Calculated properties

ThCr2Si2-type LaPd2As2, geometry optimized at the r²SCAN level
functional: HSE06 + Boltzmann transport with a constant mean free path
remark: not checked against measurements
transverse orbital magnetoresistance Δρ/ρ (averaged over three axes, with field times mean free path at 100 T nm): 0.84 %
transverse orbital magnetoresistance Δρ/ρ (averaged over three axes, with field times mean free path at 1000 T nm): 21 %
longitudinal orbital magnetoresistance Δρ/ρ (averaged over three axes, with field times mean free path at 100 T nm): 0.50 %
longitudinal orbital magnetoresistance Δρ/ρ (averaged over three axes, with field times mean free path at 1000 T nm): 11 %

YZnSn (P6_3/mmc, No. 194), geometry optimized at the r²SCAN level
functional: LAK + Boltzmann transport with a constant mean free path
remark: not checked against measurements
transverse orbital magnetoresistance Δρ/ρ (averaged over three axes, with field times mean free path at 100 T nm): 1.4 %
transverse orbital magnetoresistance Δρ/ρ (averaged over three axes, with field times mean free path at 1000 T nm): 44 %
longitudinal orbital magnetoresistance Δρ/ρ (averaged over three axes, with field times mean free path at 100 T nm): 0.25 %
longitudinal orbital magnetoresistance Δρ/ρ (averaged over three axes, with field times mean free path at 1000 T nm): 4.2 %

Na2Au (I4/mcm), r2SCAN structure
functional: PBEsol + Boltzmann transport with a constant mean free path
remark: not checked against measurements
transverse orbital magnetoresistance Δρ/ρ (averaged over three axes, with field times mean free path at 100 T nm): 2.2 %
transverse orbital magnetoresistance Δρ/ρ (averaged over three axes, with field times mean free path at 1000 T nm): 47 %
longitudinal orbital magnetoresistance Δρ/ρ (averaged over three axes, with field times mean free path at 100 T nm): 1.3 %
longitudinal orbital magnetoresistance Δρ/ρ (averaged over three axes, with field times mean free path at 1000 T nm): 16 %

SrRu4Sb12 (Im-3, No. 204), geometry optimized at the r²SCAN level
functional: PBEsol + Boltzmann transport with a constant mean free path
remark: not checked against measurements
transverse orbital magnetoresistance Δρ/ρ (averaged over three axes, with field times mean free path at 100 T nm): 4.3 %
transverse orbital magnetoresistance Δρ/ρ (averaged over three axes, with field times mean free path at 1000 T nm): 91 %
longitudinal orbital magnetoresistance Δρ/ρ (averaged over three axes, with field times mean free path at 100 T nm): 1.7 %
longitudinal orbital magnetoresistance Δρ/ρ (averaged over three axes, with field times mean free path at 1000 T nm): 21 %

SrPdSi (P2_13, No. 198), geometry optimized at the r²SCAN level
functional: PBEsol + Boltzmann transport with a constant mean free path
remark: not checked against measurements
transverse orbital magnetoresistance Δρ/ρ (averaged over three axes, with field times mean free path at 100 T nm): 0.89 %
transverse orbital magnetoresistance Δρ/ρ (averaged over three axes, with field times mean free path at 1000 T nm): 43 %
longitudinal orbital magnetoresistance Δρ/ρ (averaged over three axes, with field times mean free path at 100 T nm): 0.36 %
longitudinal orbital magnetoresistance Δρ/ρ (averaged over three axes, with field times mean free path at 1000 T nm): 8.1 %

LaPtGe (I4_1md, No. 109), geometry optimized at the r²SCAN level
functional: r2SCAN + Boltzmann transport with a constant mean free path
remark: not checked against measurements
transverse orbital magnetoresistance Δρ/ρ (averaged over three axes, with field times mean free path at 100 T nm): 1.4 %
transverse orbital magnetoresistance Δρ/ρ (averaged over three axes, with field times mean free path at 1000 T nm): 42 %
longitudinal orbital magnetoresistance Δρ/ρ (averaged over three axes, with field times mean free path at 100 T nm): 0.39 %
longitudinal orbital magnetoresistance Δρ/ρ (averaged over three axes, with field times mean free path at 1000 T nm): 10 %

CaRh2P2 (I4/mmm, No. 139), geometry optimized at the r²SCAN level
functional: LAK + Boltzmann transport with a constant mean free path
remark: not checked against measurements
transverse orbital magnetoresistance Δρ/ρ (averaged over three axes, with field times mean free path at 100 T nm): 1.8 %
transverse orbital magnetoresistance Δρ/ρ (averaged over three axes, with field times mean free path at 1000 T nm): 59 %
longitudinal orbital magnetoresistance Δρ/ρ (averaged over three axes, with field times mean free path at 100 T nm): 0.73 %
longitudinal orbital magnetoresistance Δρ/ρ (averaged over three axes, with field times mean free path at 1000 T nm): 14 %

CaAgBi (P6_3/mmc, No. 194), geometry optimized at the r²SCAN level
functional: r2SCAN + SOC + Boltzmann transport with a constant mean free path
remark: not checked against measurements; without dispersion, so weakly bound layers or chains may lie too far apart; its Fermi surface is small, so slight doping could change this greatly
transverse orbital magnetoresistance Δρ/ρ (averaged over three axes, with field times mean free path at 100 T nm): 3.2 %
transverse orbital magnetoresistance Δρ/ρ (averaged over three axes, with field times mean free path at 1000 T nm): 140 %
longitudinal orbital magnetoresistance Δρ/ρ (averaged over three axes, with field times mean free path at 100 T nm): 0.63 %
longitudinal orbital magnetoresistance Δρ/ρ (averaged over three axes, with field times mean free path at 1000 T nm): 10 %

Ca2Pt2In (C2/c, No. 15), structure optimized with r2SCAN, axes chosen so that a > c > b
functional: HSE06 + Boltzmann transport with a constant mean free path
remark: not checked against measurements
transverse orbital magnetoresistance Δρ/ρ (averaged over three axes, with field times mean free path at 100 T nm): 3.1 %
transverse orbital magnetoresistance Δρ/ρ (averaged over three axes, with field times mean free path at 1000 T nm): 60 %
longitudinal orbital magnetoresistance Δρ/ρ (averaged over three axes, with field times mean free path at 100 T nm): 1.5 %
longitudinal orbital magnetoresistance Δρ/ρ (averaged over three axes, with field times mean free path at 1000 T nm): 29 %

LaPt (Cmcm, No. 63), r²SCAN meta-GGA geometry, axes labelled b, c, a from longest to shortest
functional: PBEsol + Boltzmann transport with a constant mean free path
remark: not checked against measurements
transverse orbital magnetoresistance Δρ/ρ (averaged over three axes, with field times mean free path at 100 T nm): 1.4 %
transverse orbital magnetoresistance Δρ/ρ (averaged over three axes, with field times mean free path at 1000 T nm): 30 %
longitudinal orbital magnetoresistance Δρ/ρ (averaged over three axes, with field times mean free path at 100 T nm): 0.68 %
longitudinal orbital magnetoresistance Δρ/ρ (averaged over three axes, with field times mean free path at 1000 T nm): 16 %

Hf5CuSb3 (P6_3/mcm, No. 193), geometry optimized at the r²SCAN level
functional: LAK + Boltzmann transport with a constant mean free path
remark: not checked against measurements
transverse orbital magnetoresistance Δρ/ρ (averaged over three axes, with field times mean free path at 100 T nm): 3.0 %
transverse orbital magnetoresistance Δρ/ρ (averaged over three axes, with field times mean free path at 1000 T nm): 57 %
longitudinal orbital magnetoresistance Δρ/ρ (averaged over three axes, with field times mean free path at 100 T nm): 1.5 %
longitudinal orbital magnetoresistance Δρ/ρ (averaged over three axes, with field times mean free path at 1000 T nm): 23 %

YWC2 (Pnma), r2SCAN structure, axes b < a < c
functional: HSE06 + Boltzmann transport with a constant mean free path
remark: not checked against measurements
transverse orbital magnetoresistance Δρ/ρ (averaged over three axes, with field times mean free path at 100 T nm): 2.3 %
transverse orbital magnetoresistance Δρ/ρ (averaged over three axes, with field times mean free path at 1000 T nm): 56 %
longitudinal orbital magnetoresistance Δρ/ρ (averaged over three axes, with field times mean free path at 100 T nm): 0.99 %
longitudinal orbital magnetoresistance Δρ/ρ (averaged over three axes, with field times mean free path at 1000 T nm): 18 %